Calculated properties

Zr2CoGe [P2_1/m]; r²SCAN; a-axis length: 5.421 Å; b-axis length: 3.749 Å; cell length c: 7.501 Å; volumetric mass density: 7.334 g/cc; mean NN distance: 2.552 Å; conventional unit cell angle β: 111.1 °
Li2LaYTe4 [P2/m], lithium-site zinc (Zn_{Li}) (site 2 of 2), 1 in every 8 substituted; r²SCAN; a-axis length: 7.554 Å; b-axis length: 4.435 Å; cell length c: 7.680 Å; mean dopant–neighbour distance over the 6 closest atoms: 2.967 Å; volume change per atom: -0.677 %
Mg2WPd9 [P4/mmm]; r²SCAN; a-axis length: 3.906 Å; cell length c: 11.87 Å
Co3Ag4Cu5 [P3m1], copper-site cadmium (Cd_{Cu}) (site 2 of 5), Cd doping level: 5%; PBEsol; a-axis length: 2.659 Å; cell length c: 25.90 Å; mean dopant–neighbour distance over the 12 closest atoms: 2.693 Å; volume change per atom: 1.177 %
Ba3Nb4O12 [Im-3m]; r²SCAN; a-axis length: 8.104 Å
Al3N2P [Cm]; r²SCAN; a-axis length: 12.46 Å; b-axis length: 3.339 Å; cell length c: 7.971 Å
K2TlInO4 [P2/m]; r²SCAN; a-axis length: 5.861 Å; b-axis length: 3.375 Å; cell length c: 6.408 Å
Ta2Pd [Fmmm], tantalum-site molybdenum (Mo_{Ta}), 1 in every 18 substituted; r²SCAN; a-axis length: 3.615 Å; b-axis length: 4.286 Å; cell length c: 12.89 Å; mean dopant–neighbour distance over the 12 closest atoms: 2.876 Å; volume change per atom: -0.534 %
eulytite (Bi4Si3O12), silicon-site vanadium, 1 in every 6 substituted; r²SCAN; a-axis length: 10.37 Å; mean dopant–neighbour distance over the 4 closest atoms: 1.775 Å; volume change per atom: 1.645 %
Nb2TaW6 [C2/m]; r²SCAN (remark: doubtful: the k-mesh, or the interpolation on it, may be too coarse); a-axis length: 13.20 Å
ZrMoS4 [P-3m1], N substituting for S (site 4 of 4), 1 in 32; r2SCAN+rVV10; a-axis length: 3.357 Å; cell length c: 24.75 Å; mean dopant–neighbour distance over the 3 closest atoms: 2.028 Å; volume change per atom: -0.526 %
Ni4Pd [Immm]; r²SCAN; a-axis length: 2.570 Å; b-axis length: 3.486 Å; cell length c: 12.86 Å; volumetric mass density: 9.837 g/cc; mean NN distance: 2.445 Å; mean separation ⟨d⟩ between nickel and its 12 closest neighbors: 2.525 Å